Computed values

BaCd2CTe (P3m1), Sb substituting for Te, 1 in 6 by PBE+D3 (remark: doubtful: it includes the strain energy of another functional's geometry) → substitution energy E_sub 1.18 eV
monoclinic Ge₃Si₃N₈ (Pm), B-on-Si substitution (site 1 of 3), site fraction 1/6 by GGA-PBE (remark: doubtful: it includes the strain energy of another functional's geometry) → substitution energy E_sub 2.63 eV
wurtzite InN (P63mc), Zn substituting for In, 1 in 18 by optB88-vdW (remark: doubtful: it includes the strain energy of another functional's geometry) → substitution energy E_sub 1.06 eV
monoclinic Na₃ScCl₆ (P2₁/c), Zr-on-Sc substitution, site fraction 1/4 by r²SCAN (remark: doubtful: it includes the strain energy of another functional's geometry) → substitution energy E_sub 2.03 eV